Simulation summary

1. Ga$_{2}$AlN$_{3}$ in Cmc2$_{1}$, No. 36, under biaxial strain of -1.6% in the (001) plane: DFT (PBEsol) largest Al–ligand distance in the first coordination shell 1.892 Å, relative change in the (001) interplanar spacing 0.798 %
2. RhCuAl$_{4}$ in Cmmm, No. 65, 15 GPa: DFT (r2SCAN) largest Al–ligand distance in the first coordination shell 2.881 Å, ΔV/V -9.726 %
3. Ta$_{4}$NiAl$_{11}$ in C222, No. 21, under biaxial strain of -1% in the (001) plane: DFT-LDA largest Al–ligand distance in the first coordination shell 2.867 Å, relative change in the (001) interplanar spacing 0.337 %
4. InGaAlP$_{3}$ in Imm2, No. 44, under biaxial strain of -2% in the (001) plane: DFT (PBE) largest Al–ligand distance in the first coordination shell 2.385 Å, relative change in the (001) interplanar spacing 1.892 %
5. AlCu in P2$_{1}$/m, No. 11, under biaxial strain of +2% in the (010) plane: DFT (PBEsol) largest Al–ligand distance in the first coordination shell 2.977 Å, relative change in the (010) interplanar spacing -1.716 %
6. GaAl$_{2}$ in C2/c, No. 15, 12 GPa: DFT (PBEsol) largest Al–ligand distance in the first coordination shell 2.781 Å, ΔV/V -11.45 %
7. ordered Ga$_{0.375}$Al$_{0.625}$N in Cm, No. 8, under biaxial strain of -0.5% in the (001) plane: DFT (PBEsol) largest Al–ligand distance in the first coordination shell 1.905 Å, relative change in the (001) interplanar spacing 0.342 %
8. Ru$_{4}$Cu$_{3}$Al$_{3}$ in C2/m, No. 12, under biaxial strain of -1.5% in the (001) plane: DFT (r2SCAN) largest Al–ligand distance in the first coordination shell 3.167 Å, relative change in the (001) interplanar spacing 2.143 %
9. Ta$_{3}$Al$_{5}$ in Pmmm, No. 47, under biaxial strain of +2% in the (001) plane: DFT (PBE) largest Al–ligand distance in the first coordination shell 2.999 Å, relative change in the (001) interplanar spacing -1.953 %
10. CoNiAl2 in Cmmm, +1% biaxial strain in the (001) plane: DFT (PBEsol) largest Al–ligand distance in the first coordination shell 2.944 Å, relative change in the (001) interplanar spacing -1.081 %
11. ordered In$_{0.5}$Ga$_{0.5}$AlO$_{3}$ in Cm, No. 8, under biaxial strain of +4.5% in the (100) plane: DFT (PBEsol) largest Al–ligand distance in the first coordination shell 1.836 Å, relative change in the (100) interplanar spacing -5.361 %
12. InAlO$_{3}$ in C2/m, No. 12, 2 GPa: DFT (PBE) largest Al–ligand distance in the first coordination shell 1.810 Å, ΔV/V -1.381 %
13. Ga$_{5}$AlSb$_{6}$ in C222, No. 21, under biaxial strain of -4.5% in the (001) plane: DFT (PBE) largest Al–ligand distance in the first coordination shell 2.653 Å, relative change in the (001) interplanar spacing 3.762 %
14. yttrium orthoaluminate in Imma, No. 74, under biaxial strain of -2% in the (001) plane: DFT (PBEsol) largest Al–ligand distance in the first coordination shell 1.879 Å, relative change in the (001) interplanar spacing 1.126 %
15. Sb2TiAlO6 in Pmm2, at 5 GPa: DFT (PBEsol) largest Al–ligand distance in the first coordination shell 1.901 Å, ΔV/V -4.828 %
16. CoCuAl$_{5}$ in Cm, No. 8, -1.2% [010] uniaxial strain: DFT (r2SCAN) largest Al–ligand distance in the first coordination shell 3.107 Å, average Poisson strain 0.283 %